Simulation summary

[r2SCAN+rVV10] tetragonal (P42/nmc) Hf0.5Zr0.5O2 with Y on 6.25% of the cation sites and Ta on 6.25% of the cation sites, clamped to the polar phase's (001) plane at 0% biaxial strain, in its own lowest orientation, one quasi-random Hf14Zr14Y2Ta2O64 cell: ρ = 8.224 g/cm^3, effective polar phonon frequency ω_eff = 170 cm-1
[CCSD(T)//ωB97X-D3(BJ)] fragmentation of AsO into arsenic and oxygen atoms in the vapor phase (remark: not checked against measurements): bond dissociation energy (BDE) at 0 K = 4.83 eV
[optB88-vdW//r2SCAN+rVV10] amorphous Si3N4 with 4.3 NH2 and 4.3 NH per nm², reaction Ru(tmm)(CO)3 → Ru(tmm)(CO)2* + CO (Ru(tmm)(CO)3 = tricarbonyl(trimethylenemethane)ruthenium) at a full inhibitor layer of HCOOH (bound by HCOOH + NH2* → CHO2* + NH3; 4.3 per nm²), 1.16 nm² cell (remark: not checked against measurements; an unconfirmed saddle; its edge-sharing tetrahedra may be unusually reactive; one patch of a glass that a learned potential made; the slab has a lower form): transition-state energy referenced to the reactants at infinite separation = 0.85 eV, Ea from the adsorbed state = 1.65 eV, inhibitor-induced shift in transition-state energy (inhibited minus uninhibited surface, each at its best site) = 0.15 eV
[DFT (r2SCAN)] amorphous In-Zn oxide (In:Zn = 1:2), O atom (bonded to 1 In and 2 Zn; to 1 In and 3 Zn without the defect; 1.70 Å from the defect) at an O vacancy holding two H (charge +2; as one H on metal and a hydroxyl; the missing O was bonded to 2 In and 2 Zn; nearest metals Zn at 1.9 Å, In at 2.0 Å, In at 2.3 Å, Zn at 3.0 Å and Zn at 3.5 Å) (remark: not checked against measurements; a learned potential made the glass; without the cell's charged background, about 0.2 eV higher per unit of positive charge; with the core hole its sign may differ): O 1s binding energy shift without final-state effects, relative to the O average in the defect-free film = -0.46 eV, O 1s binding energy shift in the initial-state approximation, relative to the same atom without the defect = -0.07 eV